Simulation summary

amorphous indium gallium zinc oxide with an atomic ratio of In:Ga:Zn = 10:1:1, 105 O atoms, defect-free quenched configuration #2 / r2SCAN with semicore states (remark: such values missed their lab check; a learned potential made the glass) / mean size of the quadrupole coupling C_Q of ¹⁷O (over all) 3.07 MHz / mean size of the quadrupole coupling C_Q of ¹⁷O (over the 36 bonded to 3 metals) 4.57 MHz / mean size of the quadrupole coupling C_Q of ¹⁷O (over the 69 bonded to 4 metals) 2.28 MHz
amorphous In-Ga-O with In:Ga = 3:1, defect-free / LAK on r2SCAN geometries (remark: such values missed their lab check; a learned potential made the glass) / mean size of the quadrupole coupling C_Q of ¹⁷O (mean over 4 quenched samples) 3.32 MHz / mean size of the quadrupole coupling C_Q of ¹⁷O (lowest of 4 quenched samples) 3.18 MHz / mean size of the quadrupole coupling C_Q of ¹⁷O (highest of 4 quenched samples) 3.43 MHz / scatter (1σ) of the mean size of the quadrupole coupling C_Q of ¹⁷O (over 4 quenched samples) 0.12 MHz / mean size of the quadrupole coupling C_Q of ⁷¹Ga (mean over 4 quenched samples) 16.4 MHz / mean size of the quadrupole coupling C_Q of ⁷¹Ga (lowest of 4 quenched samples) 15.3 MHz